DFT results

Crystal	Space group	System	Functional	Lowest optical phonon at the zone centre (negative if imaginary) [cm⁻¹]
rhombohedral Sn₃SSe₅	R3	+1.2% shear strain between [1-100] and [11-20]	r²SCAN+D3(BJ)	64.13